Computed values

We ran r²SCAN on In$_{4}$Ba$_{3}$O$_{9}$ (space group R32) and found that its ordinary refractive index is 2.059 and its n$_{c}$ is 2.107.
We ran r2SCAN and r2SCAN+rVV10 on KAl$_{2}$(PO$_{4}$)$_{2}$(OH)·4H$_{2}$O (space group Pba2) and found that its refractive index n$_{a}$ (E ∥ a) is 1.556, its refractive index for light polarized along the b axis is 1.563 and its n$_{c}$ is 1.553. Experiment gives KAl2(PO4)2(OH)·4H2O (Pba2) a refractive index of 1.531 (minyulite, at 589 nm, least principal value) and a refractive index of 1.534 (minyulite, at 589 nm, middle principal value).
When GaInS$_{3}$ (space group Cmc2$_{1}$) is calculated with r²SCAN, the refractive index n$_{a}$ (E ∥ a) is 2.517, the refractive index for light polarized along the b axis is 2.246 and the n$_{c}$ is 2.541.
We ran r²SCAN on kalsilite (AlKSiO$_{4}$) (space group P6$_{3}$) and found that its ordinary refractive index is 1.537 and its n$_{c}$ is 1.533. In the lab, it shows a refractive index of 1.537 (kalsilite, at 589 nm, in the basal plane) and a refractive index of 1.535 (kalsilite, at 589 nm, along c, approximate value for mineral).